First-principles data

crystal & space group & system & functional & remark & result \\
\hline
Ni(CH2CHCH2)Cp adsorbed on Ni-terminated δ-Ni2Si(100) (axes b < a < c) precovered with 13.4 Si per nm² & - & supercell area of 1.05 nm² & rev-vdW-DF2 & this method missed its lab check on clean surfaces; it binds differently on the clean surface & adsorption energy difference from the bare surface (positive if weaker) 0.99 eV \\
the reaction MoO2(acac)2* + O* → MoO2(acac)* + CH3C(O)2CHC(CH3)O* on Mo(110) precovered with 4.6 O per nm² & - & 1.75 nm² cell, acac: acetylacetonate & optB88-vdW//rev-vdW-DF2 & the same calculation in rev-vdW-DF2 missed its lab check on clean surfaces' barriers; the barrier may be too high, as the path starts above the reactants' lowest state; the path may rise further; only an estimate, as no saddle converged & barrier height from the separately adsorbed reactants 2.89 eV \\
bare Cu(100) surface & - & C atom (bonded to 3 H and C; one of 2 alike) of intact adsorbed Ru(EtCp)2, adsorbate coverage of 0.99 per nm² & r2SCAN on r2SCAN+rVV10 geometries & partly dissociated, with a bond stretched by over 18% & atoms-in-molecules (AIM) charge on C in the ground state 0.03 e; Bader charge on C in the core-hole state, including the charge of the hole -1.09 e; gain in QTAIM electron population of the adsorbate due to the core hole (exaggerates the charge transfer) 0.63; CLS_max − CLS_min for C 1s over like atoms (initial state) 0.12 eV \\
4H-SiC(0001) with a monolayer of OH bonded atop the surface Si atoms, one per Si & - & reaction O-H* + TiCl4 → O-TiCl3* + HCl (first ligand exchange), cell area 0.98 nm² & r2SCAN+rVV10 & on the hexagonally stacked one of this polytype's two terraces & ΔE$_{ZPE}$ for the forward barrier from the adsorbed state -0.09 eV; ΔZPE (separated reactants → transition state) -0.07 eV; ZPE contribution to the adsorption energy of the intact reactant 0.01 eV; ΔE$_{ZPE}$ of reaction, separated products minus separated reactants -0.11 eV \\
amorphous In-Zn-O with In:Zn = 1:1 & - & O atom (bonded to 3 In and 1 Zn; 3.87 Å from the defect) at an O vacancy (charge 0; the missing O was bonded to 1 In and 2 Zn; nearest metals Zn at 1.4 Å, Zn at 1.7 Å, In at 1.9 Å, Zn at 3.4 Å and Zn at 3.5 Å) & LAK on r2SCAN geometries & such values missed their lab check; a learned potential made the glass & oxygen-17 quadrupolar coupling C_Q -2.58 MHz \\
2H-MoTe$_2$:Ta (P63/mmc, [Ta] = 5.4×10²⁰ cm⁻³, 4.17% of Mo sites) & - & non-SOC calculation, bulk layered phase, ordered array of charge-neutral dopants, undoped lattice constants from r2SCAN+rVV10 & r2SCAN on r2SCAN+rVV10 geometries & not checked against measurements & ΔE$_{VBM}$ (doped minus undoped, host cores aligned) 0.042 eV; remaining spectral weight at the top of the valence band 96 %; tantalum character of the valence band edge 2.6 %; shift of the conduction band minimum on doping, referenced to the host atomic cores 0.026 eV; band-unfolding weight of the CBM state 97 %; Ta character of the CBM 0.7 % \\
second transition state in the aqueous cleavage of the Si-O bond of Si(CH3)(OH)2-OSi(OH)3 (a cluster model of a low-k organosilicate) by OH⁻ with N(CH3)4⁺ & - & 3 further explicit waters, etchant at 1 mol/L, its parts already together, associative path; at this point: Si-O breaks & ωB97M-V/SMD//B3LYP-D4 & - & Wiberg bond order between the central Si and the leaving O 0.20; IAO atomic charge at the Si centre 1.80 e; IAO partial charge of the leaving oxygen atom -1.05 e \\
beta-Ga$_2$O$_3$ & - & gallium-site zinc adjacent to gallium-site zinc (Zn$_{\mathrm{Ga}}$–Zn$_{\mathrm{Ga}}$), energetically preferred configuration in each charge state & DFT (r2SCAN) & the pair may not be bound; not checked against measurements & defect relaxation volume in charge state -2 at E$_F$ = E$_{VBM}$ 6.1 Å3; defect relaxation volume in charge state -2 at E$_F$ = E$_{CBM}$ -8.3 Å3; dE_f/dε_∥ ((001) biaxial strain, tension positive, charge state -2, E$_F$ = E$_{VBM}$) -91 meV/%; formation energy change per unit tensile strain under [100] uniaxial stress, q = -2, E$_F$ at the valence band maximum -26 meV/% \\
monoclinic HfO$_2$ & - & lithium interstitial adjacent to hafnium-site tin (Li$_{\mathrm{i}}$–Sn$_{\mathrm{Hf}}$), charge 0, spin 1/2, about C1 symmetry, nucleus: O with 3 Hf at 2.15 to 2.23 Å and 1 Sn at 2.17 Å, 2.17 Å from the atom with the most spin & r2SCAN on HSE06 geometries & this charge is never the stable one; in a test radical the isotropic part was over 25% off the all-electron value & ¹⁷O isotropic hyperfine coupling constant -58.9 MHz; A$_{dip}$(¹⁷O) (A∥ = A$_{iso}$ + 2A_dip) -9.98 MHz \\
amorphous In-Ga-O with In:Ga = 2:1 & - & O atom (bonded to 1 In and 2 Ga; 3.15 Å from the defect) at an O vacancy holding one H (charge -1; as H on metal; the missing O was bonded to 2 In and 2 Ga; nearest metals In at 1.9 Å, Ga at 1.9 Å, Ga at 2.1 Å, In at 2.6 Å and Ga at 3.5 Å) & LAK on r2SCAN geometries & such values missed their lab check; a learned potential made the glass; metals trap two of the electrons, and in HSE06 such forms are almost never as stable as charge +1 & oxygen-17 quadrupolar coupling C_Q 3.36 MHz \\
w-AlN & - & aluminum-site carbon (C$_{\mathrm{Al}}$), charge +2, Cs symmetry, local vibrational mode: the 3rd highest of 3, mostly of atoms other than the defect's C & RPBE at r2SCAN's lattice & may lie within the host's longitudinal optical band & ω$_{harm}$ 922 1/cm \\
SiO$_2$ & P4$_2$/mnm & (001) facet, rutile structure, 16.0 Å thick slab, 1×1 relaxation cell, cut between planes separated by 1.33 Å, mixed Si/O termination on both surfaces, Si site 1.27 Å below the outermost atom & DFT (r2SCAN) & may depend on the slab's thickness & out-of-plane displacement Δz from the bulk site (positive outward) 0.19 Å; lateral atomic relaxation from the bulk-truncated position 0.00 Å; Bader charge 3.25 e; shortest Si-O interatomic distance 1.768 Å \\
gas-phase protolysis Mo((CH3)3CN)2(N(CH3)2)2 + N2H4 → Mo((CH3)3CN)2(N(CH3)2)(NH2NH) + HN(CH3)2 & - & - & transition-state theory with Eckart tunneling on r2SCAN-D4//ωB97X-D3(BJ) & the same calculation in ωB97M-V missed its lab check on rates & log₁₀ of the rate coefficient in cm³ molecule⁻¹ s⁻¹ at 100 °C in the high-pressure limit -20.8; log₁₀ of the rate coefficient in cm³ molecule⁻¹ s⁻¹ at 200 °C in the high-pressure limit -19.8; log₁₀ of the rate coefficient in cm³ molecule⁻¹ s⁻¹ at 300 °C in the high-pressure limit -19.1; log₁₀ of the rate coefficient in cm³ molecule⁻¹ s⁻¹ at 400 °C in the high-pressure limit -18.5 \\
the reaction Rh(hfac)(CO)2* → Rh(hfac)(CO)* + CO* on Rh(111) precovered with 23.5 B per nm² & - & 1.57 nm² cell, hfac: hexafluoroacetylacetonate & harmonic transition-state theory on optB88-vdW//rev-vdW-DF2 & the same calculation in rev-vdW-DF2 missed its lab check on clean surfaces' barriers; the surface itself rearranges; the layer has a lower arrangement that the search missed; the barrier may be too high, as the path starts above the reactants' lowest state; the search may have missed a lower arrangement of the layer; may be too fast, as any rise to the separated fragments isn't counted & log10 of the forward rate constant in s⁻¹ at 200 °C 7.6; log10 of the forward rate constant in s⁻¹ at 300 °C 8.4; log10 of the forward rate constant in s⁻¹ at 400 °C 9.0 \\
rutile GeO$_2$ & P4$_2$/mnm & oxygen-site carbon (C$_{\mathrm{O}}$), using elemental reference phases for the atomic chemical potentials & hybrid DFT (HSE06) & an unsure finite-size correction; not checked against measurements & formation energy at the VBM for charge state +6 -2.92 eV \\
hydroxylated α-Al$_2$O$_3$(0001) surface with 15.3 bridging OH groups per nm² & - & band of the symmetric C-H stretch of CH2 bonded to C and Ru (2 modes per cell) at the reacting site after the step Ru(dmbd)(CO)3 → Ru(dmbd)(CO)2* + CO (dmbd = 2,3-dimethylbutadiene), 1.4 nm² surface cell & DFT-PBEsol & not checked against measurements; the product may have lower forms & IR intensity per cell from the dynamic dipole normal to the surface 1.4 km/mol \\
bixbyite In2O3 & Ia-3 & Te on O's site, charge +1, spin 1/2, about C1 symmetry, nucleus: O with 4 In at 2.17 to 2.26 Å, 3.51 Å from the atom with the most spin & hybrid DFT (HSE06) & this charge is never the stable one & ¹⁷O isotropic hyperfine coupling constant -32.4 MHz; A$_{dip}$(¹⁷O) (A∥ = A$_{iso}$ + 2A_dip) -5.70 MHz; eQV_zz/h at the ¹⁷O nucleus 2.24 MHz; η$_Q$ 0.27; spin density integrated over the atom's Voronoi cell 0.040 electrons; atomic s spin population ρ$_s$ (PAW sphere) 0.004 electrons \\
reaction Cu(hfac)* + H* → Cu* + Hhfac* on Al/Cu-terminated θ-CuAl2(101) & - & Hhfac: hexafluoroacetylacetone (enol), hfac: hexafluoroacetylacetonate & r2SCAN+rVV10//rev-vdW-DF2 & this method puts whole depositions too far uphill & reaction energy with each species adsorbed separately 0.58 eV \\
gaseous RhH3 & - & name: rhodium trihydride & G0W0@ωB97X-D3(BJ)//ωB97X-D3(BJ) & not checked against measurements & E$_B$ of occupied level 1 (numbered from the HOMO, degenerate levels grouped) 9.3 eV; E$_B$ of occupied level 2 (numbered from the HOMO, degenerate levels grouped) 11.9 eV; E$_B$ of occupied level 3 (numbered from the HOMO, degenerate levels grouped) 12.1 eV \\
bare Ta(110) surface & - & C atom (in C14H17Ru; bonded to 2 C, and to 3 Ta of the surface) of reacted Ru(EtCp)2 (split into C14H17Ru (on Ta) and H (on Ta)), adsorbate coverage of 0.81 per nm² & RPBE ΔSCF on r2SCAN+rVV10 geometries & its lab check passed, but had no case like this; other products may be lower & BE(C 1s) relative to the Fermi edge with single-line experimental calibration 283.98 eV \\
amorphous In-Ga-Zn oxide (In:Ga:Zn = 2:1:3) & - & In atom (bonded to 6 O; 2.72 Å from the defect) at an O vacancy (charge +2; the missing O was bonded to 2 In and 2 Zn; nearest metals Zn at 1.8 Å, In at 2.6 Å, Zn at 2.6 Å, In at 2.7 Å and In at 3.4 Å) & DFT (r2SCAN) & not checked against measurements; a learned potential made the glass; includes a lasting rearrangement of the glass; without the cell's charged background, about 0.2 eV higher per unit of positive charge; with the core hole its sign may differ & initial-state In 1s core-level shift (CLS) from the mean In binding energy in the defect-free film 0.06 eV; In 1s binding energy shift without final-state effects, relative to the same atom in the absence of the defect 0.17 eV \\
Ge-I & - & substitutional selenium (Se$_{\mathrm{Ge}}$), energetically preferred configuration in each charge state & hybrid DFT (HSE06) & - & variation in defect formation energy with Fermi level at the top of the valence band, charge state +2, isotropic volume change of -1.5% 64 meV; variation in defect formation energy with Fermi level at the top of the valence band, charge state +2, isotropic volume change of +1.5% -62 meV; strain-induced shift in formation energy under -2% in-plane biaxial strain on (001), q = +2, E$_F$ = E$_{VBM}$ 300 meV; strain-induced shift in formation energy under +2% in-plane biaxial strain on (001), q = +2, E$_F$ = E$_{VBM}$ 235 meV; change in defect formation energy at -1% strain under uniaxial stress along [110], charge state +2, Fermi level at the VBM 161 meV; change in defect formation energy at +1% strain under uniaxial stress along [110], charge state +2, Fermi level at the VBM 59 meV \\
interface between SiO$_2$ and Si(001) & - & Si dangling bond (backed by three Si, a model of the Pb1 centre) near the interface, 0.6 Å into the Si from interface 2, total charge -1, reaction: Si-H → bare Si + H in a nearby bond & DFT (r2SCAN) & one path at one site in one model; more than one step, with one saddle converged; only H's modes are counted, with one too many at the saddle; the same calculation in HSE06 missed its lab check & ZPE(TS) − ZPE(initial state), H isotope -0.008 eV; ZPE correction to the forward barrier (D) -0.005 eV; zero-point energy correction to the reverse barrier for hydrogen -0.004 eV; change in reverse barrier height due to zero-point energy, D case -0.003 eV; ZPE correction to the reaction energy (H) -0.003 eV; ZPE correction to the reaction energy (D) -0.002 eV \\
HfZrO4 & P21 & Na on Zr's site, an ordered alloy & DFT (r2SCAN) & - & off-center distance of the Na dopant, charge state +1 0.33 Å \\